| Crystal | Space group | Case | Method | Remark | Result |
|---|---|---|---|---|---|
| tetragonal HfSiO4 | I41/amd | Al_Si–Ti_Hf complex, charge 0, spin 1/2, about Cs symmetry, nucleus: Ti with 8 O at 1.93 to 2.31 Å, part of the defect, 2.12 Å from the atom with the most spin | DD-PBE0 on HSE06 geometries | - | Voronoi atomic spin population ρ -0.023 electrons |
| reaction TiCpCl3* + H* → TiCl3* + CpH* on Si/Ti-terminated Ti5Si3(0001) | - | - | optB88-vdW//rev-vdW-DF2 | the same calculation in rev-vdW-DF2 missed its lab check; the program warned about an electronic state; a much lower path may exist; DFT didn't follow the whole path | activation energy Ea (reference: reactants adsorbed separately) 2.63 eV |
| glassy Ga2O3 | - | O atom (bonded to 3 Ga; 3.72 Å from the defect) at an O vacancy (charge 0; the missing O was bonded to 3 Ga; nearest metals Ga at 1.4 Å, Ga at 1.5 Å, Ga at 2.3 Å, Ga at 3.3 Å and Ga at 3.3 Å) | LAK on r²SCAN geometries | such values missed their lab check; a learned potential made the glass | ¹⁷O QCC (C_Q) 6.51 MHz |
| monoclinic ZrO2 | P21/c | C_O–Sc_Zr complex, most stable configuration of each charge state | HSE06 hybrid DFT | not checked against measurements | relaxation volume in charge state +1 with the Fermi level at the valence band maximum 2.5 Å3; relaxation volume in charge state +1 with the Fermi level at the conduction band minimum 1.9 Å3 |
| monolayer h-BN under 3% of biaxial tension | - | - | r²SCAN+rVV10 | a thin slab's edges, which may be those of its other face | valence band maximum relative to the vacuum level -6.15 eV; conduction band minimum relative to the vacuum level -1.03 eV |
| gaseous V(NtBu)I3 | - | name: (tert-butylimido)triiodovanadium | binary-encounter-Bethe (BEB) theory on Hartree-Fock orbitals with an ωB97M-V threshold | not checked against measurements; its ionization threshold is unsure | total electron ionization (EI) cross-section maximum 29.5 Å²; electron impact energy at maximum σ_ion 66 eV |
| wurtzite GaN co-doped with Be (8.33% of cation sites) and Hf (8.33% of cation sites) | - | zero external stress, random alloy modelled by one Ga40Be4Hf4N48 SQS | r²SCAN+rVV10 | not checked against measurements | vL along c at constant D 7.46 km s⁻¹ |
| aqueous conversion of [Rh(C2H7NO)(H2O)4]³⁺ (octahedral, singlet, ligand bound by 1 alcohol OH and 1 amine N, protonated at coordinated alcohol O) to [Rh(C2H7NO)(H2O)5]³⁺ (octahedral, singlet, ligand bound by 1 amine N, protonated at alcohol O) | - | balanced by liquid water; ligand, in any protonation state: ethanolamine | ωB97M-V/SMD//B3LYP-D4 with no outer waters | not checked against measurements; a structure keeps a stray imaginary mode | standard Gibbs free energy change at 25 °C 15.3 kJ mol⁻¹ |
| O-site N with added H close to the a-Al2O3/a-InGa3Zn2O8 interface | - | d_int = 0.2 Å (in a-InGa3Zn2O8, from interface #1) | r2SCAN meta-GGA | one site in one model; shallow levels aren't counted; the passivant doesn't stay bonded at the defect; includes a wider rearrangement of the stack; a more oxidized form may be more stable; its depth differs with its charge | stable charge state at the VBM of amorphous InGa3Zn2O8 6 e; stable charge q with the Fermi energy at the amorphous InGa3Zn2O8 conduction-band edge 0.00 e |
| monoclinic HfO2 | P21/c | Sc on Hf's site next to interstitial Cu, charge -2 | r2SCAN meta-GGA | such values missed their lab check | defect-induced change in the 1s binding energy of one oxygen atom 3.1 Å from the center of the defect (initial-state model, relative to the perfect crystal) -0.41 eV; initial-state ΔBE(O 1s) w.r.t. perfect crystal (one atom at r = 3.2 Å from defect center, 3rd highest value of 3 site types at this r) -0.46 eV; O 1s BE(defective) − BE(pristine), initial state only, single atom, 2nd highest value of 3 kinds of site at 3.2 Å from the defect centre -0.38 eV; initial-state O 1s core-level binding-energy shift relative to the perfect crystal (single atom 3.2 Å from the defect center, highest value among 3 inequivalent sites at that distance) -0.30 eV; defect-induced change in the 1s binding energy of one oxygen atom 3.6 Å from the center of the defect (initial-state model, relative to the perfect crystal) -0.48 eV; defect-induced change in the 1s binding energy of one oxygen atom 4.1 Å from the center of the defect (initial-state model, relative to the perfect crystal) -0.65 eV |
| (2×1)-reconstructed Ge(100) surface with each dimer atom capped by a single H | - | etch step Br2(g) → Br (held as an anion, near the surface but with no covalent bond to it) + Br (on a further Ge and a further Ge), with the surface's Ge-Ge parted (the first reaction of Br2 near the Ge-Ge back bond of (*Ge)2GeBr2; once the site has reacted with 1 HBr), 1.28 nm² surface cell | transition-state theory on r²SCAN+rVV10 | this method missed its lab check on barriers; another bond may react more easily | decadic logarithm of the barrier-crossing frequency per vacant site in s⁻¹ from the gas at 1 Torr and 25 °C 2.0; decadic logarithm of the barrier-crossing frequency per vacant site in s⁻¹ from the gas at 1 Torr and 250 °C 2.0; decadic logarithm of the barrier-crossing frequency per vacant site in s⁻¹ from the gas at 1 Torr and 600 °C 2.0; log base 10 of the per-second reaction rate constant of the adsorbed species at 25 °C 5.2; log base 10 of the per-second reaction rate constant of the adsorbed species at 250 °C 8.2; log base 10 of the per-second reaction rate constant of the adsorbed species at 600 °C 9.8 |
| the gas-phase protolysis In(OH)F2 + H2O → In(OH)2F + HF | - | - | collision-limit rate theory on PW6B95-D3(BJ)//ωB97X-D3(BJ) | the same calculation in ωB97M-V missed its lab check on rates; no saddle was found, and the real rate may be far lower | log10 of an upper bound on the high-pressure-limit rate coefficient in cm³ molecule⁻¹ s⁻¹ at 100 °C -13.2; log10 of an upper bound on the high-pressure-limit rate coefficient in cm³ molecule⁻¹ s⁻¹ at 200 °C -12.4; log10 of an upper bound on the high-pressure-limit rate coefficient in cm³ molecule⁻¹ s⁻¹ at 300 °C -11.9; log10 of an upper bound on the high-pressure-limit rate coefficient in cm³ molecule⁻¹ s⁻¹ at 400 °C -11.6 |
| Rh thermal ALD on Rh(100) with Rh(acac)(cod) as the precursor and O2 followed by H2 as co-reactants | - | doses: 10 Pa for 2 s then 100 Pa for 10 s then 100 Pa for 10 s, with 5 s purges, acac: acetylacetonate, cod: 1,5-cyclooctadiene | a mean-field microkinetic model on r²SCAN+rVV10//rev-vdW-DF2 (worse than guessing on published processes) | this model missed its lab check; the model has no sink for the precursor's carbon, so any that stays limits growth; saturation is unsure, as dense layers rebuild the surface; self-limited growth | net per-cycle Rh growth at 200 °C 1.3 atoms/nm²; net per-cycle Rh growth at 300 °C 1.4 atoms/nm²; net per-cycle Rh growth at 400 °C 1.3 atoms/nm² |
| amorphous Al2O3 with 7.2 OH per nm² | - | Si atom (in Cl5Si2; bonded to 2 Cl and Si, and to O of the surface) of the adsorbed product of the step O-H* + Si2Cl6 → O-Si(SiCl3)Cl2* + HCl (SiCl3 = trichlorosilyl), coverage 0.90 per nm² | PBEsol ΔSCF on r²SCAN+rVV10 geometries | not checked against measurements; one small patch, and a learned potential made the glass; the surface is metastable, as it has a lower form; the product may have lower forms | Si 2p3/2 binding energy minus that of Si bonded to 3 Cl and Si in gaseous Si2Cl6 -1.89 eV |
| the second intermediate in the aqueous cleavage of the Ti-O bond of Ti(OH)3-OSi(OH)3 (a cluster model of a silicate of Ti) by H2O2 (keeping its O-O bond) | - | 3 further explicit waters, etchant at 1 mol/L, a path on which the metal first binds the new group; at this point: with the bond whole and a new group other than water on the metal | ωB97M-V/SMD//B3LYP-D4 | - | WBI(Ti–O_leaving) 0.78; net atomic charge of the titanium centre from intrinsic atomic orbitals 1.49 e; IAO-derived partial atomic charge on the O being displaced -0.93 e |
| GeS2 with an amorphous structure | - | reaction Ge-S + H2S → Ge-SH + H-S of one molecule with one Ge-S bond, for cleavage of one 2.14 Å bond selected for a low transition-state energy, where the attacked Ge has 3 S neighbors and the departing S has 2 Ge neighbors, with an Ge–S–Ge angle of 100° | r²SCAN+rVV10 | a learned potential made the glass | ZPE correction to the energy of the reactant complex (relative to the isolated molecule and pristine glass) 0.09 eV |
| a-InGaO (In:Ga = 1:5) | - | O atom (neighbours Ga at 1.89 Å (which has 4 O), Ga at 1.93 Å (5 O), In at 2.25 Å (6 O), Ga at 2.26 Å (5 O)), quenched structure 6, no defects, broadening of 1 eV, energy axis shifted so the ZnO peak matches experiment | r²SCAN with a full core hole | such values missed their lab check; a learned potential made the glass | X-ray absorption onset E_onset at the O K edge (0.25 Mb criterion) 532.77 eV; O K-edge XAS centroid (528–548 eV) 538.55 eV; oxygen K-edge absorption peak energy (1st of 3 peaks) 534.3 eV; energy of the 2nd of 3 peaks in the O K-edge XANES 538.0 eV; energy of the 3rd of 3 peaks in the O K-edge XAS spectrum 540.1 eV |
| the gas-phase dissociative electron attachment e⁻ + BCl2(hfac) → BCl2⁻ + hfac | - | hfac: hexafluoroacetylacetonato | PBE0-D3(BJ)//ωB97X-D3(BJ) | not checked against measurements | reaction threshold energy from thermochemistry at 0 K 4.23 eV |
| transition state 2 of the aqueous Si(OH)3-NHSiH3 + HF reaction (Si-N cleavage, silicon nitride cluster model) | - | 2 further explicit waters, etchant at 1 mol/L, associative path; at this point: Si-N breaks | B3LYP-D4/C-PCM | - | length of the Si–N bond to the leaving group 2.366 Å; magnitude of the unstable-mode frequency 167 1/cm |
| [Au(CH3N5)(OH)2(H2O)]+ in aqueous media | - | square planar, singlet, ligand bound by 1 ring N, protonated at ring N; ligand, in any protonation state: 5-aminotetrazolate | B3LYP-D4/C-PCM with 12 explicit outer waters | - | mean Au–N_ring bond distance 2.041 Å; mean bond length ⟨Au–OH⟩ 1.972 Å; average Au–OH₂ bond length 2.041 Å; no. of H-bonds donated to outer H₂O 5; number of H-bonds accepted from outer-shell waters 2 |
| H diffusion into the Si-terminated MnP-type RhSi(011) surface | - | axis convention b < a < c, the least-bound H of an adlayer with θ(H) = 10.1 nm⁻² (8 per cell), other H atoms remaining on the surface, hop from the preferred site 0–2.15 Å deep to the preferred site 2.15–4.3 Å deep | RPBE on rescaled rev-vdW-DF2 geometries | not checked against measurements | overall ΔE‡ (no ZPE correction) 0.53 eV |
| amorphous multicomponent oxide with In, Ga and Zn cations in a mole ratio of 3:2:1 | - | O atom (neighbours Zn at 1.90 Å (which has 4 O), Zn at 1.99 Å (4 O), In at 2.14 Å (6 O), In at 2.42 Å (6 O)), quenched structure 7, no defects, broadening of 1 eV, energy axis shifted so the ZnO peak matches experiment | r²SCAN with a full core hole | such values missed their lab check; a learned potential made the glass | X-ray absorption onset E_onset at the O K edge (0.25 Mb criterion) 531.63 eV; O K-edge XAS centroid (528–548 eV) 538.48 eV; oxygen K-edge absorption peak energy (1st of 3 peaks) 533.8 eV; energy of the 2nd of 3 peaks in the O K-edge XANES 537.5 eV; energy of the 3rd of 3 peaks in the O K-edge XAS spectrum 542.4 eV |
| a-GaZnO (Ga:Zn = 2:1) | - | H atom (of a hydroxyl; nearest O at 0.966 and 2.10 Å; its O has Ga at 1.91 Å (which has 3 O), Zn at 1.98 Å (4 O)) at interstitial H (charge -1; as a hydroxyl; nearest metals Zn at 2.3 Å, Ga at 2.5 Å, Ga at 3.1 Å, Zn at 3.4 Å and Ga at 3.4 Å) | r2SCAN meta-GGA | such values missed their lab check, which had only other elements; a learned potential made the glass; metals trap two of the electrons | C_Q(²H) 0.299 MHz; quadrupolar asymmetry parameter ηQ 0.07 |
| the gas-phase ligand exchange Co(acac)2 + SiCl4 → Co(acac)Cl + SiCl3OC(CH3)(CHC(CH3)(O)) | - | acac: acetylacetonate | r²SCAN-D4//ωB97X-D3(BJ) | not checked against measurements | enthalpy of TS 2 of 2 at 298 K relative to the separated reactants, quartet surface 10.2 kJ mol⁻¹ |
| the reaction Si3H8* → SiH3SiH2SiH2* + H* on Si-terminated tetragonal MoSi2(112) precovered with 1.8 C6H6 per nm² | - | 1.65 nm² cell | harmonic transition-state theory on r²SCAN+rVV10//rev-vdW-DF2 | the same calculation in rev-vdW-DF2 missed its lab check on clean surfaces' barriers; an adsorbed state may be short-lived | lg(k_rev/s⁻¹) at 300 °C, site-normalised, unit coverages 0.2 |
| lone yttrium adatom on monolayer WS2 | - | - | HSE06//r²SCAN+rVV10 | the same calculation in r2SCAN+rVV10 missed its lab check on barriers | surface migration energy by the hopping mechanism, easiest direction 0.549 eV |
| As2Se3 with an amorphous structure | - | one N2 molecule, lowest-energy solute site in one amorphous cell, centred 2.76 Å from the nearest atom of the solute-free host, minimum solute–host separation r(N–Se) = 3.13 Å | r²SCAN+rVV10 | not checked against measurements; a learned potential made the glass | gas insertion energy E_ins (w.r.t. the free gas, negative for binding) 0.03 eV; change in zero-point energy on dissolution 0.04 eV |
| a-GaZnO (Ga:Zn = 5:1) | - | O atom (neighbours Ga at 1.83 Å (which has 4 O), Ga at 1.84 Å (4 O), Zn at 2.00 Å (4 O)), quenched structure 5, no defects, broadening of 1 eV, energy axis shifted so the ZnO peak matches experiment | LAK with a full core hole on r²SCAN geometries | not checked against measurements; a learned potential made the glass | absolute height of the 1st of 2 peaks in the oxygen K-edge absorption spectrum 1.16 Mb; maximum cross-section σ_max of O K-edge absorption peak 2 of 2 0.99 Mb |
| Sb adatom on Pd(111) | - | - | DFT (PBEsol) | - | shortest interatomic distance to Pd at the equilibrium adsorption site (lowest in energy) 2.51 Å; Δz from the clean surface's topmost atom, at the most stable binding site 1.92 Å; Bader charge at the most stable site 0.62 e; abs(ms) of the adatom from Hirshfeld partitioning, lowest-energy adsorption site 0.00 μB; energy cost of moving from the fcc to the hcp hollow -0.025 eV |
| interstitial O near the interface of HfO2 on GaN(0001) | - | 0.3 Å into the GaN from interface 1, the Ga face, (0001), of GaN against HfO2, bonded to 1 Ga + 1 N at charge 0, bonded to 1 Ga + 2 Hf at charge -2 | HSE06 hybrid DFT | one site in one model; a metastable level; the defect moves or rebonds away from this site; its depth differs with its charge; this method missed its lab check | ε_vert(-1→-2) − E_VBM(GaN) 1.71 eV; reorganisation energy released in charge state -2 after vertical charge transition from -1 1.18 eV; ΔQ (-1/-2) 4.2 amu^½ Å |
| GeSe with an amorphous structure | - | reaction Ge-Se + H2O → Ge-OH + H-Se of one molecule with one Ge-Se bond, for cleavage of one 2.52 Å bond selected for a low transition-state energy, where the attacked Ge has 3 Se neighbors and the departing Se has 2 Ge neighbors, with an Ge–Se–Ge angle of 89° | r²SCAN+rVV10 | this method missed its lab check on reaction energies; a learned potential made the glass; the attacked bond doesn't fully break | energy of reaction from the separated gas molecule and glass, negative when energetically favored 0.27 eV |
| In_3 cluster on TiN(111) with NH at 100% of the next-layer N sites | - | adsorbed without reacting with the surface | DFT (PBEsol) | the same calculation in r2SCAN+rVV10 missed its lab check; an idealized termination | ΔE(upright or heaped − flat-lying) 0.20 eV |